clean anatase TiO2 (101) surface, reaction H2O → OH* + H* (dissociative adsorption), 1.16 nm² cell by r2SCAN+rVV10 => length of the newly formed H–O bond in the product 0.97 Å, length of the newly formed O–Ti bond in the product 1.84 Å